Q: What does r²SCAN + transition-state theory with a kT/h prefactor give for an O vacancy near the SiO2/Si0.5Ge0.5(001) interface, with Si0.5Ge0.5 strained to Si (5.7 Å into the amorphous SiO2 from interface 1, total charge +1, reaction: Si-H-Si → Si-Si + H on a nearby anion) (remark: one path at one site in one model; not checked against measurements)?
A: The log₁₀ of the forward reaction rate (s⁻¹) including zero-point energy at 125 °C is -17.6 and the log₁₀ of the forward reaction rate (s⁻¹) including zero-point energy at 400 °C is -4.9.

Q: What does DD-r²SCAN give for H_i-Sn_Ga in hexagonal gallium nitride (M_tot = 0 μ_B at q = +2, M_tot = 1 μ_B at q = +1, metastable state at q = +2) (remark: one charge is never the lowest (negative U); the pair isn't bound at some charges; one vibration describes it poorly; such barriers missed their lab check, and real ones can be far lower)?
A: The classical thermal barrier for hole capture from the 1D configuration-coordinate model, starting charge state +1 is 1.00 eV.

Task: estimate the DD-PBE0 on HSE06 geometries result for Zr_Al-Ca_Al in wurtzite aluminum nitride (P6_3mc) (charge +1, spin 1/2, about C1 symmetry, nucleus: Ca with 5 N at 2.16 to 2.76 Å, part of the defect, 2.19 Å from the atom with the most spin) (remark: the isotropic part lacks core polarization).
Answer: isotropic ⁴³Ca hyperfine coupling a -17.8 MHz and anisotropic ⁴³Ca hyperfine constant b (A∥ = a + 2b) -8.93 MHz

Q: What does harmonic transition-state theory on r²SCAN+rVV10//rev-vdW-DF2 give for OH* → H* + O* on Si/Ti-terminated Ti5Si3(0001) (remark: the same calculation in rev-vdW-DF2 missed its lab check on barriers; run without spin, with rev-vdW-DF2's change with spin added; the program warned about an electronic state; an adsorbed atom has sunk below the surface)?
A: The log10 of the reverse reaction rate per site in s⁻¹ at unit coverages and 300 °C is -13.3.

Q: What does HSE06 give for C-for-O substitution with extra H near the interface of a-SiO2 capping a-InGaZnO4 (model 2) (1.9 Å into the a-InGaZnO4 from interface 1) (remark: one site in one model; one charge is only metastable; the glass itself may hold the carrier; its depth differs with its charge; this method missed its lab check)?
A: The +1/0 trap level above the valence band edge of amorphous InGaZnO4 is 3.08 eV.

Task: estimate the optB88-vdW on rev-vdW-DF2 geometries result for an ordered monolayer of the alcohol C10H5F17O (R-OH → RO* + ½ H2, R = 1H,1H,2H,2H-perfluorodecyl) on bare Rh(111) (2.3 molecules per nm², 1 per cell) (remark: not checked against measurements; noisy by about 0.05 eV).
Answer: WF of the uncoated surface 5.47 eV

Task: estimate the transition-state theory on r²SCAN+rVV10 result for the reaction O-AlCl(OH)* + H2O → O-Al(OH)2* + HCl (co-reactant's ligand exchange; following O-H* + AlCl3 → O-AlCl2* + HCl and then O-AlCl2* + H2O → O-AlCl(OH)* + HCl; the grafted Al is bonded to one O and one OH of the surface) on (101) surface of α-cristobalite SiO2 with 4.9 Q³ silanols per nm² (simulation cell of area 1.63 nm²) (remark: this method missed its lab check on barriers; a higher saddle may lie on the way; the products lie above the transition state).
Answer: decadic logarithm of the unimolecular rate constant (s⁻¹) for reaction of the adsorbed complex at 400 °C 5.3

Task: estimate the r2SCAN result for an O atom (bonded to 4 Zn; 2.91 Å from the defect) at an O vacancy holding one H (charge -1; as H on metal; the missing O was bonded to 5 Zn; nearest metals Zn at 2.0 Å, Zn at 2.0 Å, Zn at 2.2 Å, Zn at 2.4 Å and Zn at 2.5 Å) in amorphous Ga-Zn-O with Ga:Zn = 1:5 (remark: such values missed their lab check; a learned potential made the glass; it may ionize in a larger cell; metals trap two of the electrons, and in HSE06 such forms are almost never as stable as charge +1; the sign means little, as η is near 1).
Answer: ¹⁷O quadrupolar coupling constant C_Q -3.24 MHz and η (EFG) 0.96

Q: What does rev-vdW-DF2 give for an ordered monolayer of the phosphonic acid C6H2F5O3P (R-PO(OH)2 → RPO3H* + H*, R = pentafluorophenyl, H* on a surface anion) on bare α-Al2O3(0001) slab (remark: not checked against measurements; a small difference, which magnifies errors; at one density or more, protons moved, so the layer isn't quite the equation's product; at one density or more, includes a rearrangement of the surface)?
A: The reaction energy ΔE_r per molecule inserted into the monolayer (from 2.04 to 2.56 molecules/nm², negative if downhill) is -5.5 eV and the reaction energy ΔE_r per molecule inserted into the monolayer (from 2.56 to 3.41 molecules/nm², negative if downhill) is -2.1 eV.

Q: What does r2SCAN give for an O atom (bonded to 3 Ga; 3.24 Å from the defect) at an O vacancy (charge +2; the missing O was bonded to 3 Ga; nearest metals Ga at 2.4 Å, Ga at 2.7 Å, Ga at 2.8 Å, Ga at 3.0 Å and Ga at 3.0 Å) in amorphous Ga2O3 (remark: not checked against measurements; a learned potential made the glass; without the cell's charged background, about 0.2 eV higher per unit of positive charge; with the core hole its sign may differ)?
A: The initial-state O 1s core-level binding energy shift relative to the O average in the defect-free film is 0.82 eV and the initial-state contribution to the O 1s binding energy shift, referenced to the same atom with no defect present is -0.04 eV.

Q: What does HSE06 on r²SCAN geometries give for Zr_Zn-doped Zn2SnO4 (P4122) at 12.5% site fraction, 3.1×10²¹ Zr/cm³ (neutral dopant in a periodic supercell, site coordinated by 4 O, undoped r2SCAN lattice parameters, site symmetry 1, without SOC) (remark: not checked against measurements; the host is distorted throughout the cell; another form is close in energy, and other methods may prefer it)?
A: The doping-induced valence band edge shift (aligned at the host cores) is -0.057 eV, the remaining spectral weight at the top of the valence band is 71 % and the Zr contribution to the valence band maximum is 0.1 %.

Q: What does optB86b-vdW on r²SCAN geometries give for Ge diffusing interstitially in tungsten disilicide (I4/mmm) (remark: not checked against measurements; may not be converged with the cell's size)?
A: The solution energy at the highest saddle point, relative to bulk Ge is 8.68 eV.

Task: estimate the rev-vdW-DF2 result for Pt(111) with adsorbed Al(CH3)3F (remark: this method missed its lab check; a bond is so stretched that an adsorbate may be little more than its pieces).
Answer: ΔE_form (ref. Al(s), CH4(g), HF(g), H2(g)) -1.63 eV

Q: What does RPBE on r²SCAN geometries give for the K_Pt defect in platinum dialuminide (Fm-3m) (Δμ_i ≤ 0 and vacancy E_f ≥ 0 as the only bounds on the rich limits, no limits from other compounds) (remark: not checked against measurements)?
A: The defect formation energy of dissolved K, Pt-rich chemical potentials, bulk K reference is 5.46 eV and the defect formation energy of dissolved K, Al-rich chemical potentials, bulk K reference is 2.82 eV.

Task: estimate the HSE06-D3(BJ)//r²SCAN+rVV10 result for the reaction Ga(dmae)3* → Ga vacancy + Ga(dmae)3(g) (dmae = 2-dimethylaminoethoxide) at a top Ga atom (originally bonded to 5 F) on 5-fold site on the GaF3(01-12) surface (cell area 2.01 nm²) (remark: not checked against measurements; a state may be metastable).
Answer: energy cost of releasing the etch product from the surface into the gas phase 5.76 eV

Q: What does r2SCAN give for an In atom (bonded to 6 O; 2.48 Å from the defect) at interstitial H (charge -1; as a hydroxyl; nearest metals In at 2.5 Å, In at 2.6 Å, In at 2.7 Å, In at 2.8 Å and In at 2.9 Å) in In2O3 (amorphous) (remark: not checked against measurements; a learned potential made the glass; it may ionize in a larger cell; metals trap two of the electrons, and in HSE06 such forms are almost never as stable as charge +1; includes a lasting rearrangement of the glass; without the cell's charged background, about 0.2 eV higher per unit of positive charge; with the core hole its sign may differ)?
A: The initial-state In 1s core-level binding energy shift relative to the In average in the defect-free film is -0.28 eV and the initial-state contribution to the In 1s binding energy shift, referenced to the same atom with no defect present is 0.10 eV.

Q: What does r²SCAN+rVV10 on r²SCAN geometries give for the recoil ejection of RuCl from the surface of (0001)-oriented ruthenium with 5.3 × 10¹⁴ chlorine atoms/cm² added to its bare surface (kick along the outward normal to the group fragment of 1 Ru and 1 Cl as a whole with ligands that it shared with its neighbours, which has 9 Ru-Ru and 2 Cl-Ru bonds to the surface and whose Ru lies 1.96 Å below the highest atom, 0.76 nm² cell at 0 K) (remark: the same calculation in r2SCAN missed its lab check on differences between elements' cohesive energies)?
A: The frozen-atom removal energy (to take neutral fragment of 1 Ru and 1 Cl far away with every atom frozen) is 9.09 eV.

Task: estimate the r2SCAN result for a Zn atom (bonded to 4 O; 3.96 Å from the defect) at an O vacancy holding two H (charge 0; as two H on metals; the missing O was bonded to 3 In; nearest metals In at 2.0 Å, In at 2.3 Å, In at 2.5 Å, Zn at 2.9 Å and In at 3.4 Å) in amorphous In-Zn-O with In:Zn = 5:1 (remark: such values missed their lab check; a learned potential made the glass).
Answer: ⁶⁷Zn quadrupole coupling C_Q (eQV_zz/h) 21.3 MHz and η (EFG) 0.54

Task: estimate the detailed balance with unit sticking on rev-vdW-DF2 result for Al(C2H5)2(dmap) adsorbed on Al/Cu-terminated θ-CuAl2(101) (dmap: 1-dimethylamino-2-propoxide) (remark: this method missed its lab check on binding energies).
Answer: log10 k_des (s⁻¹) at 200 °C 2.0, log10 k_des (s⁻¹) at 300 °C 4.9 and log10 k_des (s⁻¹) at 400 °C 6.8

Task: estimate the ωB97M-V//ωB97X-D3(BJ) result for the gas-phase ligand exchange Rh(hfac)(CO)2 + Si2H6 → RhH(CO)2 + CF3C(O)CHC(CF3)OSiH2SiH3 (hfac: hexafluoroacetylacetonate) (remark: not checked against measurements).
Answer: 298 K enthalpy of the transition structure for elementary step 2 of 2 on the singlet PES relative to infinitely separated reactants 102.1 kJ mol⁻¹

Task: estimate the r²SCAN on r²SCAN+rVV10 geometries result for a surface W atom (bonded to 10 W, and to C of the adsorbate; level with the adsorbate-free surface's top heavy atom) beside reacted COS (split into CO (on W) and S (on W)) on bare W(110) slab (θ = 0.88 nm⁻²) (remark: other products may be lower).
Answer: W Bader charge (ground state) 0.34 e and Q_Bader of W (final state, incl. core-hole charge) -0.25 e

Q: What does r²SCAN+rVV10 give for the band of the C-H stretch of CH3 bonded to N (the lower in wavenumber of 2 such; one mode per cell) at the reacting site after the step SiMe3(NMe2) → SiMe3* + NMe2* on bare β-Si3N4(0001) (1.5 nm² cell) (remark: not checked against measurements; the product may have lower forms)?
A: The absolute IR intensity A per cell (E-field perpendicular to the surface) is 18 km/mol.

Q: What does HSE06 ΔSCF on r²SCAN geometries give for v_La-Zr_La in hexagonal lanthanum oxide (P-3m1) (charge -2, atom: Zr with 5 O at 2.00 to 2.17 Å, part of the defect) (remark: such values missed their lab check, which had only other elements)?
A: The ΔE_B(Zr 3d) relative to Zr_La (q = +1) is -0.60 eV.

Q: What does r2SCAN give for Mg_Si-B_Si in 4H-silicon carbide (most stable geometry for each charge state) (remark: the spin is unsure; not checked against measurements)?
A: The lowest principal elastic dipole moment at charge 0 (positive sign: defect expands the lattice) is -1.1 eV, the median of the three elastic dipole tensor eigenvalues for the defect with charge 0 (positive when the crystal tends to expand) is 1.0 eV and the highest principal component of the elastic dipole tensor, P_max (charge state 0, positive for expansion of the host) is 3.4 eV.